We ran DFT-r2SCAN on rhombohedral LaSn₂BiO₆ in R3̄ and found that its harmonic mean of the directional hole effective masses is 1.700 m0.
We ran r²SCAN+rVV10 on tetragonal Cu₂MnHfS₄ in I4̄2m (+2% biaxial strain in the (010) plane) and found that its harmonic mean of the directional hole effective masses is 1.377 m0 and its largest on-site spin moment is 4.356 Bohr magnetons.
We ran DFT-PBEsol on a 2D sheet of Hg₆TeS₃Se₂ (remark: doubtful: the gap is so narrow that the bands may be inverted) and found that its harmonic mean of the directional hole effective masses is 0.237 m0.
When In2Ga5P7 in R3m (+4.5% uniaxial strain along [0001]) is calculated with DFT-r2SCAN, the harmonic mean of the directional hole effective masses is 0.296 m0, the strain energy per atom is 20.27 meV/atom and the axial stress under uniaxial loading (tensile positive) is 6.626 GPa.
When Bi2YInO6 in Pc (+1.2% biaxial strain in the (001) plane) is calculated with DFT-PBEsol (remark: doubtful), the harmonic mean of the directional hole effective masses is 1.898 m0.
When cubic Ag₃TlZrS₄ in P4̄3m (-0.5% biaxial strain in the (001) plane) is calculated with DFT-r2SCAN, the harmonic mean of the directional hole effective masses is 0.809 m0, the strain energy per atom is 0.307 meV/atom and the mean in-plane stress σ_∥ (positive = tensile) is -0.331 GPa.
When CO₂-III in Cmce (at 2 GPa) is calculated with OFR2, the harmonic mean of the directional hole effective masses is 2.592 m0.
We ran rVV10 on monoclinic C₂H₄N₂NiSe₄ in P2₁/c (remark: doubtful) and found that its harmonic mean of the directional hole effective masses is 3.248 m0.
We ran PBEsol+SOC on cubic NaNbO₃ in Pm3̄m (remark: doubtful) and found that its harmonic mean of the directional hole effective masses is 1.595 m0.
When AgNaIn2Se4 in I-42m is calculated with DFT (LDA) (remark: doubtful: the gap is so narrow that the bands may be inverted), the harmonic mean of the directional hole effective masses is 0.179 m0.
When monoclinic Li₄Ba₂SrCaP₄ in C2/m (+1.5% uniaxial strain along [100], other dimensions held) is calculated with DFT-PBEsol, the harmonic mean of the directional hole effective masses is 0.224 m0, the strain energy per atom is 1.038 meV/atom and the axial stress under uniaxial loading (tensile positive) is 1.045 GPa.
We ran mBJ on SnGe4Te5 in Cm (+1% uniaxial strain along [100]) and found that its harmonic mean of the directional hole effective masses is 0.065 m0.
When monoclinic Y₆ScGaN₈ in P2/m (+1.5% biaxial strain in the (001) plane) is calculated with DFT-PBEsol (remark: doubtful: the gap is so narrow that the bands may be inverted), the harmonic mean of the directional hole effective masses is 0.369 m0.
When cubic Ba₃SnO₅ in P4̄3m (on the lattice of Ba3GeO5) is calculated with DFT-PBEsol (remark: doubtful), the harmonic mean of the directional hole effective masses is 0.959 m0.
We ran DFT-HSE06 on trigonal LuAgMo₂O₈ in P3̄m1 (at 15 GPa) (remark: doubtful) and found that its harmonic mean of the directional hole effective masses is 3.712 m0.
When monoclinic PbGeIn₂F₁₀ in C2 is calculated with MGGAC (remark: doubtful), the harmonic mean of the directional hole effective masses is 4.635 m0.
When monoclinic Li₂CdGeSe₃Te in Cm is calculated with DFT-PBEsol (remark: doubtful), the harmonic mean of the directional hole effective masses is 0.749 m0.
We ran r²SCAN+D3(BJ) on orthorhombic Mg₈SeTe₇ in Fmm2 (+1.5% biaxial strain in the (100) plane, other dimensions held) and found that its harmonic mean of the directional hole effective masses is 0.751 m0.
When cubic RbTlCu₂H₄ in F4̄3m is calculated with DFT-r2SCAN, the harmonic mean of the directional hole effective masses is 0.439 m0.
We ran DFT-HSE06 on monoclinic Cs₂KHS₂O₈ in C2/m (remark: doubtful) and found that its harmonic mean of the directional hole effective masses is 7.829 m0.
When fcc Ar in Fm3̄m is calculated with rVV10 (remark: doubtful), the harmonic mean of the directional hole effective masses is 2.210 m0.
We ran TASK on Sr3As2 in R-3c (remark: doubtful) and found that its harmonic mean of the directional hole effective masses is 1.500 m0.
We ran r²SCAN+D3(BJ) on montroydite (HgO) in Pnma (-0.8% biaxial strain in the (010) plane) (remark: doubtful) and found that its harmonic mean of the directional hole effective masses is 1.206 m0.
When Zn2Cd2S2SeTe in Amm2 is calculated with mBJ, the harmonic mean of the directional hole effective masses is 0.437 m0.
We ran MS2 on GeSi5 in P2/c and found that its harmonic mean of the directional hole effective masses is 0.255 m0.
When C6H13ClN2 in Cmc21 (at 2 GPa) is calculated with TASK (remark: doubtful), the harmonic mean of the directional hole effective masses is 6.181 m0.
We ran DFT-PBEsol on monoclinic Cd₄S₃Se in Pm and found that its harmonic mean of the directional hole effective masses is 0.272 m0.
When trigonal K₂BaMnV₂O₈ in P3̄m1 (-1% biaxial strain in the (11-20) plane) is calculated with DFT-r2SCAN (remark: doubtful), the harmonic mean of the directional hole effective masses is 8.626 m0.
When monoclinic SiH₃F in P2₁/c (+0.75% shear strain between [001] and [010]) is calculated with r²SCAN+D4 (remark: doubtful), the harmonic mean of the directional hole effective masses is 2.442 m0.
When monoclinic C₄H₆O₂ in P2₁/c (at 6 GPa) is calculated with rVV10, the harmonic mean of the directional hole effective masses is 2.927 m0.
When monoclinic Lu₂Si₂O₇ in C2/m (at 4.5 GPa) is calculated with r²SCAN+D3(BJ)-ATM, the harmonic mean of the directional hole effective masses is 2.608 m0.
We ran TASK on orthorhombic Ga₂BPAs₂ in Imm2 and found that its harmonic mean of the directional hole effective masses is 0.200 m0.